DFT results

## Sr₂ZrTiO₆ in #87, (100) surface, thickness t = 5.6 Å
PBE results
E_vac − E_CBM: 1.68 eV

## Bi₃SbSe₃Te₃ in #8, (010) surface, thickness t = 4.2 Å
PBE results
ionization potential (IP): 4.54 eV